* SiV2MoO10, sheet: PBEsol valence band maximum below the vacuum level 8.32 eV
* SnPtTe₄, isolated sheet: HSE06 valence band maximum below the vacuum level 5.24 eV
* CrMoO₆, isolated sheet: HSEsol (remark: doubtful) valence band maximum below the vacuum level 9.88 eV
* Ge₂NBr, isolated sheet, at the lattice parameters of Ge₂NI: HSE06@PBE valence band maximum below the vacuum level 5.77 eV
* CoCl₂, isolated sheet, ε_biax = +3.6% in plane: PBE valence band maximum below the vacuum level 6.48 eV
* NiBr2, sheet, +1% uniaxial strain in its plane, at right angles to a shortest lattice vector: PBEsol valence band maximum below the vacuum level 5.76 eV
* FeGaO₂Br₂, isolated sheet: PBE+U (remark: doubtful) valence band maximum below the vacuum level 6.76 eV
* Pd2TeSeS2, sheet: PBE (remark: doubtful) valence band maximum below the vacuum level 5.22 eV